crystal	symmetry	theory	result
Hg3Zn5S5Se3	P3m1	Stillinger-Weber (force field)	arithmetic mean of the Voigt and Reuss shear moduli 26.63 GPa; Hill-averaged Young's modulus 71.51 GPa; elastic modulus C11 108.9 GPa; elastic modulus C12 56.95 GPa; elastic modulus C13 56.42 GPa; elastic modulus C33 125.5 GPa
MgGeN2	P3m1	DFT-PBEsol	arithmetic mean of the Voigt and Reuss shear moduli 71.80 GPa; Hill-averaged Young's modulus 183.8 GPa; elastic modulus C11 251.3 GPa; elastic modulus C12 97.98 GPa; elastic modulus C13 68.19 GPa
Hg2GeTe4	I-42m	rev-vdW-DF2	arithmetic mean of the Voigt and Reuss shear moduli 10.46 GPa; Hill-averaged Young's modulus 27.50 GPa; elastic modulus C11 37.02 GPa; elastic modulus C12 14.41 GPa; elastic modulus C13 22.07 GPa
BaCaZnAg	Amm2	PET-OMAD-S (machine-learned potential)	arithmetic mean of the Voigt and Reuss shear moduli 9.70 GPa; Hill-averaged Young's modulus 25.76 GPa; ν (Hill average) 0.328; isotropic aggregate VP 2.802 km/s; S-wave velocity of the polycrystalline material 1.417 km/s; elastic Debye temperature θD 152.0 K
Mg4ZnS4Te	Imm2	PET-MAD-S 1.6 (machine-learned potential)	arithmetic mean of the Voigt and Reuss shear moduli 21.90 GPa; Hill-averaged Young's modulus 58.04 GPa; ν (Hill average) 0.325; isotropic aggregate VP 5.391 km/s; S-wave velocity of the polycrystalline material 2.744 km/s; elastic Debye temperature θD 317.9 K
Sn2GeSiO8	Cmmm	PET-OMAD-S (machine-learned potential)	arithmetic mean of the Voigt and Reuss shear moduli 115.4 GPa; Hill-averaged Young's modulus 294.9 GPa; ν (Hill average) 0.278; isotropic aggregate VP 7.752 km/s; S-wave velocity of the polycrystalline material 4.302 km/s; elastic Debye temperature θD 654.8 K
Al2SSe2	C2/m	PET-MAD-S 1.6 (machine-learned potential)	arithmetic mean of the Voigt and Reuss shear moduli 35.21 GPa; Hill-averaged Young's modulus 86.75 GPa; ν (Hill average) 0.232; isotropic aggregate VP 5.042 km/s; S-wave velocity of the polycrystalline material 2.979 km/s; elastic Debye temperature θD 359.5 K
CdAl2O4 (cadmium aluminate)	P-42m	DFT-PBEsol	arithmetic mean of the Voigt and Reuss shear moduli 37.53 GPa; Hill-averaged Young's modulus 101.0 GPa; elastic modulus C11 135.5 GPa; elastic modulus C12 110.1 GPa; elastic modulus C13 79.76 GPa
Mg3CaO4 (magnesium calcium oxide)	Pmmm	DFT-PBEsol	arithmetic mean of the Voigt and Reuss shear moduli 104.8 GPa; Hill-averaged Young's modulus 253.2 GPa; ν (Hill average) 0.208; isotropic aggregate VP 9.015 km/s; S-wave velocity of the polycrystalline material 5.475 km/s
intermetallic ZrTa3Zn2	Fmm2	PET-OMat-S (machine-learned potential)	arithmetic mean of the Voigt and Reuss shear moduli 65.45 GPa; Hill-averaged Young's modulus 172.1 GPa; ν (Hill average) 0.314; isotropic aggregate VP 4.481 km/s; S-wave velocity of the polycrystalline material 2.332 km/s; elastic Debye temperature θD 298.7 K
intermetallic Co5NiPt3	P31m	PET-OMat-S (machine-learned potential)	arithmetic mean of the Voigt and Reuss shear moduli 99.25 GPa; Hill-averaged Young's modulus 257.1 GPa; highest Γ-point phonon frequency of the simulation cell 283.5 cm-1; enthalpy of mixing ΔH_mix from the P-3m1 end members Ni2Pt and Co2Pt -4.116 meV atom⁻¹; ν (Hill average) 0.295; isotropic aggregate VP 5.022 km/s
In4AlAs4Sb	R3m	DFT-PBEsol	arithmetic mean of the Voigt and Reuss shear moduli 25.06 GPa; Hill-averaged Young's modulus 65.17 GPa; elastic modulus C11 91.47 GPa; elastic modulus C12 39.00 GPa; elastic modulus C13 31.61 GPa; elastic modulus C33 102.1 GPa
Mg2InN (magnesium indium nitride)	R-3m	SevenNet-l3i5 (machine-learned potential)	arithmetic mean of the Voigt and Reuss shear moduli 25.46 GPa; Hill-averaged Young's modulus 66.86 GPa; elastic modulus C11 153.1 GPa; elastic modulus C12 56.73 GPa; elastic modulus C13 20.66 GPa; elastic modulus C33 77.54 GPa
Pb2F2ClBr	P4mm	PET-MAD-S 1.6 (machine-learned potential)	arithmetic mean of the Voigt and Reuss shear moduli 18.78 GPa; Hill-averaged Young's modulus 49.46 GPa; elastic modulus C11 80.19 GPa; elastic modulus C12 38.87 GPa; elastic modulus C13 35.18 GPa; elastic modulus C33 46.59 GPa
In5AlP4As2	P3m1	PET-MAD-S 1.6 (machine-learned potential)	arithmetic mean of the Voigt and Reuss shear moduli 30.72 GPa; Hill-averaged Young's modulus 79.56 GPa; elastic modulus C11 108.4 GPa; elastic modulus C12 48.71 GPa; elastic modulus C13 34.30 GPa; elastic modulus C33 131.5 GPa
Ga2Al3As5 (gallium aluminum arsenide)	Cm	SevenNet-0 (machine-learned potential)	arithmetic mean of the Voigt and Reuss shear moduli 30.90 GPa; Hill-averaged Young's modulus 79.80 GPa; ν (Hill average) 0.291; calculated Vickers hardness (empirical relation) 4.666 GPa; isotropic aggregate VP 5.009 km/s; S-wave velocity of the polycrystalline material 2.718 km/s
AlGa3P2Sb2	C2	PET-OMAD-S+D3(BJ) (machine-learned potential)	arithmetic mean of the Voigt and Reuss shear moduli 36.68 GPa; Hill-averaged Young's modulus 93.21 GPa; highest Γ-point phonon frequency of the simulation cell 434.6 cm-1; enthalpy of mixing ΔH_mix from the I-42d end members Al2PSb and Ga2PSb 3.473 meV atom⁻¹; ν (Hill average) 0.271; calculated Vickers hardness (empirical relation) 5.539 GPa
CsRbAgSb (cesium rubidium silver antimonide)	Ama2	PET-OMAD-S (machine-learned potential)	arithmetic mean of the Voigt and Reuss shear moduli 8.77 GPa; Hill-averaged Young's modulus 22.12 GPa; ν (Hill average) 0.261; isotropic aggregate VP 2.366 km/s; S-wave velocity of the polycrystalline material 1.346 km/s; elastic Debye temperature θD 132.0 K
CsNaCdSnS4	I-4	PET-OMAD-S (machine-learned potential)	arithmetic mean of the Voigt and Reuss shear moduli 10.94 GPa; Hill-averaged Young's modulus 28.87 GPa; elastic modulus C11 55.61 GPa; elastic modulus C12 27.99 GPa; elastic modulus C13 18.54 GPa; elastic modulus C33 25.20 GPa
intermetallic SrMgTiPt2	I-4m2	MACE-MPA-0 (machine-learned potential)	arithmetic mean of the Voigt and Reuss shear moduli 25.03 GPa; Hill-averaged Young's modulus 67.32 GPa; elastic modulus C11 95.71 GPa; elastic modulus C12 55.32 GPa; elastic modulus C13 61.15 GPa; elastic modulus C33 106.6 GPa
NaBaSrO6I	R3	DFT (r2SCAN)	arithmetic mean of the Voigt and Reuss shear moduli 23.64 GPa; Hill-averaged Young's modulus 61.17 GPa; elastic modulus C11 81.37 GPa; elastic modulus C12 25.47 GPa; elastic modulus C13 33.91 GPa
MgHg7SSe7	P3m1	PET-MAD-S 1.6 (machine-learned potential)	arithmetic mean of the Voigt and Reuss shear moduli 14.83 GPa; Hill-averaged Young's modulus 40.29 GPa; elastic modulus C11 67.40 GPa; elastic modulus C12 40.37 GPa; elastic modulus C13 32.93 GPa; elastic modulus C33 80.07 GPa
intermetallic HfPtZn2	F-43m	MACE-MPA-0 (machine-learned potential)	arithmetic mean of the Voigt and Reuss shear moduli 28.76 GPa; Hill-averaged Young's modulus 80.97 GPa; elastic modulus C11 156.7 GPa; elastic modulus C12 140.3 GPa; elastic modulus C44 61.90 GPa; ν (Hill average) 0.407
La3Y2Ta2O12 (lanthanum yttrium tantalum oxide)	Cm	SevenNet-l3i5 (machine-learned potential)	arithmetic mean of the Voigt and Reuss shear moduli 54.75 GPa; Hill-averaged Young's modulus 145.2 GPa; highest Γ-point phonon frequency of the simulation cell 746.5 cm-1; enthalpy of mixing ΔH_mix from the C2/m end members La5Ta2O12 and Y5Ta2O12 17.64 meV atom⁻¹; ν (Hill average) 0.326; isotropic aggregate VP 5.623 km/s
CuIrGeS4	Imma	PET-OMat-S (machine-learned potential)	arithmetic mean of the Voigt and Reuss shear moduli 47.35 GPa; Hill-averaged Young's modulus 121.2 GPa; ν (Hill average) 0.280; isotropic aggregate VP 5.054 km/s; S-wave velocity of the polycrystalline material 2.794 km/s; elastic Debye temperature θD 354.6 K
ScZnAsO	R-3m	MACE-MPA-0 (machine-learned potential)	arithmetic mean of the Voigt and Reuss shear moduli 37.55 GPa; Hill-averaged Young's modulus 99.42 GPa; elastic modulus C11 145.4 GPa; elastic modulus C12 80.27 GPa; elastic modulus C13 68.37 GPa; elastic modulus C33 125.8 GPa
NiAs2 (nickel diarsenide)	C2/c	PET-OMAD-S (machine-learned potential)	arithmetic mean of the Voigt and Reuss shear moduli 44.23 GPa; Hill-averaged Young's modulus 112.6 GPa; ν (Hill average) 0.273; isotropic aggregate VP 4.578 km/s; S-wave velocity of the polycrystalline material 2.558 km/s; elastic Debye temperature θD 329.2 K
Ga3PAsSb	Imm2	PET-OMAD-S (machine-learned potential)	arithmetic mean of the Voigt and Reuss shear moduli 35.04 GPa; Hill-averaged Young's modulus 88.68 GPa; ν (Hill average) 0.266; calculated Vickers hardness (empirical relation) 5.290 GPa; isotropic aggregate VP 4.626 km/s; S-wave velocity of the polycrystalline material 2.613 km/s
intermetallic AlAgCu2	P4mm	MACE-MPA-0 (machine-learned potential)	arithmetic mean of the Voigt and Reuss shear moduli 24.08 GPa; Hill-averaged Young's modulus 67.24 GPa; elastic modulus C11 109.5 GPa; elastic modulus C12 107.0 GPa; elastic modulus C13 102.1 GPa; elastic modulus C33 130.3 GPa
Ca2Os2SiGeC	Cm	PET-OMat-S (machine-learned potential)	arithmetic mean of the Voigt and Reuss shear moduli 55.03 GPa; Hill-averaged Young's modulus 138.7 GPa; highest Γ-point phonon frequency of the simulation cell 916.7 cm-1; enthalpy of mixing ΔH_mix from the C2/m end members Ca2Os2Ge2C and Ca2Os2Si2C -1.723 meV atom⁻¹; ν (Hill average) 0.261; isotropic aggregate VP 4.744 km/s
YGaO3 (yttrium gallium oxide)	R32	PET-MAD-S 1.6 (machine-learned potential)	arithmetic mean of the Voigt and Reuss shear moduli 71.00 GPa; Hill-averaged Young's modulus 187.4 GPa; elastic modulus C11 300.4 GPa; elastic modulus C12 145.4 GPa; elastic modulus C13 116.2 GPa; elastic modulus C33 227.0 GPa
intermetallic Pt4Cu3	R3	EAM (force field)	arithmetic mean of the Voigt and Reuss shear moduli 53.42 GPa; Hill-averaged Young's modulus 147.8 GPa; elastic modulus C11 305.2 GPa; elastic modulus C12 173.8 GPa; elastic modulus C13 153.6 GPa; elastic modulus C33 319.8 GPa